Computed values

Nb2AsP (Imm2, No. 44) by WC+SOC (remark: doubtful) → density of states within about 0.2 eV of the Fermi level 0.172 states/eV per atom, mean Fermi velocity 3.079 10⁵ m/s
cobalt metal, slab cut parallel to the (0001) plane, approx. thickness 14 Å, Ag instead of the outermost Co by r2SCAN → density of states within about 0.2 eV of the Fermi level 0.687 states/eV per atom, spin polarisation near the Fermi level -64.61 %, largest spin moment on one atom 1.935 μB
Fe2P2S3Se3 (Cm, No. 8) by rVV10 → density of states within about 0.2 eV of the Fermi level 0.639 states/eV per atom, spin polarisation near the Fermi level -25.39 %, largest spin moment on one atom 3.159 μB
NbW (Cmme, No. 67) by LDA → density of states within about 0.2 eV of the Fermi level 0.638 states/eV per atom
CaSn (0 1 0) (Cmcm, No. 63), 11.3 Å thin film by PBEsol → density of states within about 0.2 eV of the Fermi level 0.475 states/eV per atom
Fe3CoNi2 (0 1 0) (C2/m, No. 12), 7.2 Å thin film by r2SCAN → density of states within about 0.2 eV of the Fermi level 0.855 states/eV per atom, spin polarisation near the Fermi level -69.47 %, largest spin moment on one atom 3.171 μB
CaMgSi, (11-20) film, about 9 Å thick (on the ordered crystal's own axes), with Cd for the outermost Mg by PBE → density of states within about 0.2 eV of the Fermi level 0.599 states/eV per atom
Nb2CN (0 1 0) (C2/m, No. 12), 7.9 Å thin film by r2SCAN → density of states within about 0.2 eV of the Fermi level 0.432 states/eV per atom
MnNbP2 (P-3m1) by PBEsol → density of states within about 0.2 eV of the Fermi level 0.548 states/eV per atom, mean Fermi velocity 3.250 10⁵ m/s, spin polarisation near the Fermi level -5.16 %, largest spin moment on one atom 1.751 μB
NiAs-type molybdenum mononitride (10-10), 7.5 Å thin film by PBEsol → density of states within about 0.2 eV of the Fermi level 0.860 states/eV per atom
RuIr (11-20) (R-3m, No. 166), 9.4 Å thin film by PBE → density of states within about 0.2 eV of the Fermi level 1.201 states/eV per atom
TiAu3 (I4/mmm, No. 139) by PBEsol → density of states within about 0.2 eV of the Fermi level 0.771 states/eV per atom, mean Fermi velocity 3.480 10⁵ m/s, spin polarisation near the Fermi level 7.40 %, largest spin moment on one atom 0.225 μB
Ni3Te2 (0 1 0) (P21/m, No. 11), 3.8 Å thin film by LDA → density of states within about 0.2 eV of the Fermi level 0.910 states/eV per atom
HfTiC (R3m), (11-20) surface, 7.9 Å film by LDA → density of states within about 0.2 eV of the Fermi level 0.867 states/eV per atom
PtNiGe2 (P21/m, No. 11) by LDA → density of states within about 0.2 eV of the Fermi level 0.352 states/eV per atom
B1 indium(III) nitride (0 0 1), 7.1 Å thin film by LDA (VWN) (remark: doubtful) → density of states within about 0.2 eV of the Fermi level 0.167 states/eV per atom
B19 WIr (1 0 0), 6.7 Å thin film by LDA → density of states within about 0.2 eV of the Fermi level 0.964 states/eV per atom
VSSe (P3m1) by RPBE → density of states within about 0.2 eV of the Fermi level 0.759 states/eV per atom
breithauptite (nickel monoantimonide) (P63/mmc, No. 194), (10-10) surface plane, 3.4 Å thin film by PBE → density of states within about 0.2 eV of the Fermi level 1.169 states/eV per atom
Zr3Ga2 (1 0 0) (P4/mbm, No. 127), 3.6 Å thin film by r2SCAN → density of states within about 0.2 eV of the Fermi level 1.444 states/eV per atom
CoNiAsI (P3m1, No. 156), two-dimensional crystal, 1L nanosheet by rev-vdW-DF2 → density of states within about 0.2 eV of the Fermi level 0.875 states/eV per atom
TiMo (0 0 1) (P21/m, No. 11), 5.1 Å thin film by PBE → density of states within about 0.2 eV of the Fermi level 1.846 states/eV per atom
Li3ZnSn (R3m), (11-20) surface, 4.6 Å film by PBEsol → density of states within about 0.2 eV of the Fermi level 0.218 states/eV per atom
SrNi2Ge2 (1 0 1) (I4/mmm, No. 139), 11.5 Å thin film by PBE → density of states within about 0.2 eV of the Fermi level 0.665 states/eV per atom